DFT results

Q: What does HSE06 give for MnFe3 in P63/mmc?
A: The total magnetic moment per atom is 3.36 μ_B/atom.

Task: estimate the LDA result for AlIn3Te4 in Pm-3m.
Answer: V/N 27.4 Å³/atom

Q: What does HISS give for tetragonal LaAg₂GeSi in I4mm (-1.2% isotropic strain within the (001) plane)?
A: The DOS within ~0.2 eV of EF is 0.178 states/eV per atom, the strain energy per atom is 3.096 meV per atom and the mean in-plane stress σ∥ (positive = tensile) is -2.167 GPa.

Task: estimate the LAK result for tetragonal HfMoN in P4/nmm.
Answer: DOS within ~0.2 eV of EF 0.339 states/eV per atom

Q: What does r²SCAN give for trigonal GeSi₅ in P3m1?
A: The min. optical phonon freq. at Γ (imag. as negative) is 90.98 1/cm, the lattice thermal conductivity (κxx + κyy + κzz)/3 at 300 K is 73.24 W m⁻¹ K⁻¹, the lattice thermal conductivity κ⊥ (normal to c) at 300 K is 82.82 W m⁻¹ K⁻¹ and the average lattice thermal conductivity of the isotopically pure crystal at 300 K is 83.17 W m⁻¹ K⁻¹.

Q: What does r²SCAN give for tetragonal Lu₄CS₃ in I4/mmm (same cell size and shape as Sc₄CS₃)?
A: The basal-plane ρe-ph at 300 K is 13.51 μΩ cm, the phonon-induced electrical resistivity in the c direction at 300 K is 18.18 μΩ cm, the λe-ph is 0.353 and the mean free path of electrons at 300 K is 10.07 nm.

Q: What does GLLB-SC give for tetragonal XeBr₂ (xenon dibromide) in I4/mmm (remark: doubtful)?
A: The CBM effective mass is 0.97 m_e.

Task: estimate the PBEsol result for tetragonal Sr₄Ag₂N in I4/mmm.
Answer: min. optical phonon freq. at Γ (imag. as negative) 54.08 1/cm, basal-plane ρe-ph at 300 K 28.17 μΩ cm, phonon-induced electrical resistivity in the c direction at 300 K 43.58 μΩ cm, λe-ph 0.231 and mean free path of electrons at 300 K 10.61 nm

Task: estimate the PET-OMat-S (machine-learned potential) result for antiperovskite Sc₃InN in Pm3̄m (uniaxial strain ∥ [110]: -1.2%).
Answer: min. optical phonon freq. at Γ (imag. as negative) 145.3 1/cm

Task: estimate the MACE-MPA-0 (machine-learned potential) result for rhombohedral TaO (tantalum monoxide) in R3̄m.
Answer: min. optical phonon freq. at Γ (imag. as negative) 199.3 1/cm

Q: What does r²SCAN give for tetragonal BeCu₂Cl₄ in I4̄2m?
A: The orientationally averaged effective hole mass (harmonic average) is 2.302 m_e.

Task: estimate the r²SCAN result for trigonal In₃GaAl₂As₆ in P3m1.
Answer: mass per unit volume 4.963 g/cm3, average nearest-neighbor distance 2.514 angstrom, length of lattice vector a 4.152 angstrom, lattice parameter c 20.57 angstrom and mean bond length between the As site and its 4 nearest neighbours 2.554 angstrom

Q: What does GW (G0W0 from HSE06) give for YAgOSe in R-3m?
A: The calculated smallest direct gap is 1.936 eV.

Q: What does PBEsol give for monoclinic CaInBi₂ in C2/m?
A: The length of lattice vector a is 6.928 angstrom, the unit-cell parameter b is 6.996 angstrom, the lattice parameter c is 4.686 angstrom, the mass per unit volume is 8.377 g/cm3, the average nearest-neighbor distance is 3.392 angstrom and the average distance d_avg from Ca to the 12 nearest atoms is 3.426 angstrom.

Q: What does PBEsol+SOC give for hexagonal TaAu₃ in P6̄m2?
A: The V/N is 17.1 Å³/atom.

Task: estimate the SCAN+rVV10 result for orthorhombic GaAl₂As₃ in Imm2.
Answer: V/N 22.7 Å³/atom